[DFT (r2SCAN)] diamond-cubic Ge (space group Fd-3m), S on Ge's site, charge +2: S off-centering distance d_off = 0.00 angstrom